When a neutral missing magnesium atom (VMg) (next to 2 Ga and 10 Mg) in hexagonal Mg14CrGa intermetallic (P-6m2) (32-atom simulation cell) is calculated with v2-sregTM (remark: doubtful), the total spin magnetic moment of the cell is 7.791 μB.

We ran rVV10 on a neutral missing tin atom (VSn) (site 1 of 3) in monoclinic HfSn3S8 (hafnium tin sulfide) (Pm) (24-atom simulation cell) (remark: doubtful) and found that its total spin magnetic moment of the cell is 0.222 μB and its highest spin moment of any atom is 0.043 μB.

We ran DFT (PBEsol) on a neutral missing cesium atom (VCs) in orthorhombic Cs2ZnS2 (cesium zinc sulfide) (Ibam) (30-atom simulation cell) (remark: doubtful: the moment doesn't fit the electron count, so bands are partly filled on this k-mesh) and found that its total spin magnetic moment of the cell is 0.807 μB and its highest spin moment of any atom is 0.100 μB.

When sodium at the silicon position (NaSi) in rutile-type silicon dioxide (6.25% Na substitution) is calculated with LMBJ, the total spin magnetic moment of the cell is 3 μB and the highest spin moment of any atom is 0.546 μB.

When sulfur at the chlorine position (SCl) in tetragonal TiRb2Cl4Br2 (I4/mmm) (substitution level 1/16) is calculated with WC, the total spin magnetic moment of the cell is 1 μB and the highest spin moment of any atom is 0.670 μB.

When neutral hydrogen in an interstitial position (H_i) in rhombohedral Rb4MnBr6 (rubidium manganese bromide) (R-3c) (44-atom simulation cell) is calculated with r2SCAN+rVV10, the total spin magnetic moment of the cell is 19 μB and the highest spin moment of any atom is 4.636 μB.

When Si substituting for Te in MgTe (F-43m) (1 in 16) is calculated with WC, the total spin magnetic moment of the cell is 2 μB and the highest spin moment of any atom is 1.048 μB.

When neutral antisite boron on the nitrogen sublattice (BN) in cubic Sr4NaB3N6 (Im-3m) (28-atom simulation cell) is calculated with EV93, the total spin magnetic moment of the cell is 2 μB and the highest spin moment of any atom is 0.474 μB.

When gallium at the tellurium position (GaTe) in orthorhombic SnTeS4 (Pmn21) (substitution level 1/4) is calculated with rVV10 (remark: doubtful: the moment doesn't fit the electron count, so bands are partly filled on this k-mesh), the total spin magnetic moment of the cell is 0.503 μB and the highest spin moment of any atom is 0.054 μB.

We ran r2SCAN meta-GGA on scandium at the calcium position (Sc_Ca) in orthorhombic perovskite VCaO3 (substitution level 1/8) (remark: doubtful: the cells may be in different spin or electronic states, so their differences needn't come from the stated change) and found that its total spin magnetic moment of the cell is 9 μB.

We ran DFT (PBEsol) on silver at the iron position (AgFe) in L12-ordered PtFe3 (substitution level 1/24) (remark: doubtful) and found that its total spin magnetic moment of the cell is 62.38 μB.

We ran DFT (PBEsol) on platinum at the germanium position (PtGe) in α-cristobalite germanium oxide (P41212) (substitution level 1/8) and found that its total spin magnetic moment of the cell is 2 μB and its highest spin moment of any atom is 0.730 μB.

When a neutral In-on-I antisite (site 1 of 3) in TlIn4I5 (R-3m) (30-atom cell) is calculated with MS0, the total spin magnetic moment of the cell is 2 μB and the highest spin moment of any atom is 0.244 μB.

We ran HLE16 on neutral lithium in an interstitial position (Li_i) in orthorhombic CrSc2SbO8 (Cmmm) (24-atom simulation cell) and found that its total spin magnetic moment of the cell is 2.999 μB and its highest spin moment of any atom is 2.445 μB.

We ran DFT-LDA on aluminum at the iron position (AlFe) in triclinic FeRh2Se4 (iron rhodium selenide) (P-1) (substitution level 1/4) (remark: doubtful: the moment doesn't fit the electron count, so bands are partly filled on this k-mesh) and found that its total spin magnetic moment of the cell is 3.355 μB and its highest spin moment of any atom is 2.916 μB.

When a neutral As vacancy in Ga3AlP3As (Pmm2) (32-atom cell) is calculated with DFT (PBEsol) (remark: doubtful: the moment doesn't fit the electron count, so bands are partly filled on this k-mesh), the total spin magnetic moment of the cell is 0.703 μB and the highest spin moment of any atom is 0.062 μB.

When a neutral phosphorus self-interstitial (P_i) in orthorhombic B4PAsSb2 (Pmm2) (64-atom simulation cell) is calculated with r2SCAN meta-GGA (remark: doubtful: the moment doesn't fit the electron count, so bands are partly filled on this k-mesh), the total spin magnetic moment of the cell is 0.503 μB and the highest spin moment of any atom is 0.050 μB.

When a neutral missing selenium atom (Va_Se) (site 2 of 4) in monoclinic MoVPt2Se8 (molybdenum vanadium platinum selenide) (P2) (24-atom simulation cell) is calculated with r2SCAN+rVV10, the total spin magnetic moment of the cell is 0.000 μB and the highest spin moment of any atom is 1.204 μB.

When tin at the platinum position (SnPt) in L12-ordered Pt3Co (substitution level 1/24) is calculated with r2SCAN meta-GGA (remark: doubtful), the total spin magnetic moment of the cell is 23.55 μB.

When In substituting for Hg in CsNaHgS2 (Cmme) (1 in 6) is calculated with MS0, the total spin magnetic moment of the cell is 1 μB and the highest spin moment of any atom is 0.250 μB.

We ran DFT (PBEsol) on potassium at the tungsten position (KW) (5-fold site) in triclinic W2La2O9 (substitution level 1/4) and found that its total spin magnetic moment of the cell is 5 μB and its highest spin moment of any atom is 0.981 μB.

We ran TM on a neutral missing iodine atom (VI) in rhombohedral caesium calcium iodide (CsCaI3) (R-3c) (30-atom simulation cell) and found that its total spin magnetic moment of the cell is 1 μB and its highest spin moment of any atom is 0.045 μB.

When hafnium at the niobium position (HfNb) in rhombohedral Mg2ScNbO6 (magnesium scandium niobium oxide) (R3) (substitution level 1/4) is calculated with DFT (PBEsol), the total spin magnetic moment of the cell is 1 μB and the highest spin moment of any atom is 0.145 μB.

We ran r2SCAN meta-GGA on tantalum at the hafnium position (TaHf) in a sheet of HfZr2S6 (hafnium zirconium sulfide) (substitution level 1/4) (remark: doubtful: the k-mesh, or the interpolation on it, may be too coarse) and found that its total spin magnetic moment of the cell is 0.493 μB and its highest spin moment of any atom is 0.082 μB.